Computed values

RPBE predicts that the (110) surface of Mn2VGe (Fm-3m) (remark: on (110), N next to Mn and V, H to Mn) has an activation barrier E_a for dissociating gaseous NH3 on the surface, calculated with the RPBE functional of 0.22 eV, a RPBE activation energy for NH3* dissociation of 0.80 eV and an E_TS for NH3 dissociation in RPBE of 0.22 eV.

RPBE gives the (101) face of TiCoSi (Pnma, no. 62) (remark: on (101), with the saddle 0.28 eV below the gas) an activation barrier E_a for dissociating gaseous NH3 on the surface, calculated with the RPBE functional of 0.00 eV.

RPBE gives the (100) face of NdCo2Ga3 (Cmcm, no. 63) (remark: on the NdGa side of (100), N next to Nd, H to Ga and Nd) an activation barrier E_a for dissociating gaseous NH3 on the surface, calculated with the RPBE functional of 0.33 eV, a RPBE activation energy for NH3* dissociation of 0.95 eV, an E_TS for NH3 dissociation in RPBE of 0.332 eV and a RPBE energy of NH3 fragments coadsorbed on neighboring sites of -0.90 eV.